DFT results

Formula & Space group & System & Theory & Energy relative to the P3m1 phase [meV per atom] \\
\hline
2H-SiC & No. 186 & started as wurtzite & GFN1-xTB (tight binding) & 24.12 \\